DFT results

formula, space group, system, method, remark, result
gold mercury gallium telluride AuHg2GaTe4, "I-42m, #121", -, DFT-PBEsol, -, lowest optical phonon at the zone centre (negative if imaginary) 21.45 cm⁻¹
Hg2OTe, "I-42d, #122", -, SevenNet-l3i5 (machine-learned potential), doubtful: it relaxed to a cell whose proportions differ from the given one's by over 8%, lowest optical phonon at the zone centre (negative if imaginary) 19.42 cm⁻¹
Mo4S2Se5Te, "P3m1, #156", -, r2SCAN+rVV10, -, lowest optical phonon at the zone centre (negative if imaginary) 14.56 cm⁻¹
Ga2N4SiSr, "I-42m, #121", -, DFT-r2SCAN, -, lowest optical phonon at the zone centre (negative if imaginary) 183.3 cm⁻¹; mean lattice thermal conductivity at 300 K 16.15 W/(m K); lattice thermal conductivity across the c axis at 300 K 18.38 W/(m K); lattice thermal conductivity along the c axis at 300 K 11.71 W/(m K); mean lattice thermal conductivity at 300 K with a single isotope of each element 16.36 W/(m K)
intermetallic MgZrIrCo, "F-43m, #216", "+3% biaxial strain parallel to (110), zero out-of-plane strain", HSE12, -, lowest optical phonon at the zone centre (negative if imaginary) 165.9 cm⁻¹
La3Au3Bi2SbH3, R3, -, PET-OMAD-S (machine-learned potential), -, lowest optical phonon at the zone centre (negative if imaginary) 35.64 cm⁻¹
calcium platinum germanide CaPtGe, "Imm2, #44", P = 4.5 GPa, DFT-PBEsol, -, lowest optical phonon at the zone centre (negative if imaginary) 82.17 cm⁻¹
Cs3LaY2S6, Cm, -, PET-OMat-S (machine-learned potential), -, lowest optical phonon at the zone centre (negative if imaginary) 53.00 cm⁻¹
C2Ge3Si4Sn, "Imm2, #44", -, DFT-r2SCAN, -, lowest optical phonon at the zone centre (negative if imaginary) 51.08 cm⁻¹
intermetallic BaRh2Sn, "R-3m, #166", [0001] axis strained uniaxially by +0.75%, DFT-PBEsol, -, lowest optical phonon at the zone centre (negative if imaginary) 54.91 cm⁻¹
intermetallic YZr3, "Pmm2, #25", -, MACE-MPA-0 (machine-learned potential), -, lowest optical phonon at the zone centre (negative if imaginary) 68.92 cm⁻¹
Cd3STe3Zn, "R3m, #160", (11-20)-plane biaxial strain: -3%, DFT-PBEsol, -, lowest optical phonon at the zone centre (negative if imaginary) 21.15 cm⁻¹